Calculated properties

Q: What does RPBE on rescaled r2SCAN geometries give for nitrogen hopping between interstitial positions in W2C in P-31m (at rest N takes a site of C and pushes that atom out) (remark: not checked against measurements; the lowest interstitial has a host atom off its site, which may take a high barrier to reach; in the undisturbed crystal it would dissolve less, bind to vacancies more strongly and perhaps move faster; reaching this path from the most stable site may cost more)?
A: The classical energy barrier to three-dimensional migration (no ZPE) is 1.96 eV and the energy barrier to diffusion in 3D with zero-point vibrational energy from r2SCAN is 1.94 eV.

Task: estimate the PBEsol on HSE06 geometries result for Al on Mg's site next to Ti on Mg's site in MgO in Fm-3m (charge 0, spin 3/2, about C2v symmetry, nucleus: Mg with 6 O at 2.09 to 2.33 Å, 2.95 Å from the atom with the most spin, mean of 2 alike) (remark: not a gapped ground state in this method; the isotropic part lacks core polarization).
Answer: ²⁵Mg isotropic hyperfine coupling constant -3.14 MHz and anisotropic ²⁵Mg hyperfine coupling constant b (A∥ = a + 2b) -0.23 MHz

Q: What does PBEsol on r2SCAN geometries give for an extra Mg atom in amorphous Si4O5N2 (charge 0, mean over cells) (remark: not checked against measurements; a learned potential made the glass; a lower path may be missing)?
A: The migration barrier over 10 Å from the lowest-energy site is 2.47 eV.

Q: What does HSE06 ΔSCF on r2SCAN+rVV10 geometries give for a C atom (bonded to H, O and 2 C; one of 4 alike) of intact adsorbed Ti(OiPr)4 on bare β-Si3N4 (0001) surface (coverage 0.67 per nm²) (remark: its lab check passed, but had no case like this; the surface is metastable, as it has a lower form)?
A: The C 1s binding energy (referenced to the vacuum level of the adsorbate-free surface, calibrated to one measured line) is 292.47 eV.

Task: estimate the r2SCAN+rVV10 result for the reaction Sn(CH3CN)* + CH3CN(g) → Sn(CH3CN)2* at a top Sn atom (originally bonded to 6 F) on SnF4(001) (1.65 nm² cell) (remark: not checked against measurements; a state may be metastable).
Answer: ΔE_rxn for the ligand-uptake step -0.68 eV

Task: estimate the optB88-vdW//rev-vdW-DF2 result for Ru(CH2CHCHCH2)(PhEt) adsorbed on Ru(10-15) precovered with 11.8 H per nm² (1.69 nm² cell, PhEt: ethylbenzene) (remark: the same calculation in rev-vdW-DF2 missed its lab check on clean surfaces; an adsorbate's ring lies on the surface, and has nearly left its metal).
Answer: binding energy to the surface (negative if bound) -2.82 eV and adsorption energy penalty vs. the clean surface (positive = weaker binding) 1.62 eV

Q: What does r²SCAN give for dissolved Ga in MoP in P-6m2 (rich limits set by the pure elements or spontaneous vacancies, ignoring other compounds) (remark: this method missed its lab check)?
A: The activation energy for P-vacancy-mediated diffusion at equilibrium under Mo-rich conditions, referenced to the most stable site is 3.75 eV and the equilibrium activation energy Q for diffusion via P vacancies in the P-rich limit, measured from its lowest-energy site is 5.16 eV.

Q: What does DD-PBE0 on HSE06 geometries give for Re on Si's site in zinc-blende SiGe in F-43m (an ordered alloy, charge +1, spin 1, about Td symmetry, nucleus: Ge with 3 Si at 2.41 Å and 1 Re at 2.46 Å, 2.46 Å from the atom with the most spin, mean of 4 alike) (remark: the isotropic part lacks core polarization)?
A: The isotropic hyperfine coupling A_iso of the ⁷³Ge nucleus is 10.0 MHz and the ⁷³Ge anisotropic hf coupling A_aniso (A∥ = A_iso + 2A_aniso) is 0.73 MHz.

Q: What does HISS give for an O vacancy with added NH near the interface of amorphous Al2O3 on ZnO(11-20) (0.5 Å into the amorphous Al2O3 from interface 1) (remark: one site in one model; its depth differs with its charge; the same calculation in HSE06 missed its lab check)?
A: The trap energy E_T − E_V for the +2/0 transition, with respect to the ZnO valence band is 1.77 eV.

Task: estimate the rev-vdW-DF2 result for atomic fluorine occupying a subsurface interstice of cobalt/silicon-terminated CoSi(100) (the most weakly bound atom of an adsorbed layer of 5.1 F atoms/nm² (4 per cell), with the others left on the surface, most stable site up to 2.15 Å deep).
Answer: Δz of F from the topmost clean-surface atoms (positive outward) -1.17 Å, distance from the fluorine atom to its nearest silicon neighbor 1.83 Å, distance from the fluorine atom to its nearest cobalt neighbor 1.94 Å, distance from F to its nearest F neighbor in the adlayer 4.00 Å and Bader charge of the fluorine atom -0.86 e

Q: What does HSE06 give for the F(O)–Hf(Al) pair in sapphire (Al2O3) (in its lowest form at each charge) (remark: its two charges lie on unlike sites or axes; not checked against measurements)?
A: The (0/+) defect level above the top of the valence band is 6.36 eV, the linear pressure coefficient of ε(+1/0) − E_VBM is 28 meV/GPa and the d[E_C − ε(+1/0)]/dP is 24 meV/GPa.

Task: estimate the optB86b-vdW on r2SCAN geometries result for vacancy-mediated migration of zirconium in AlRh in Pm-3m (on Al's site, paired with a vacancy of Al) (remark: the same calculation in r2SCAN missed its lab check).
Answer: Q at fixed vacancy concentration 2.18 eV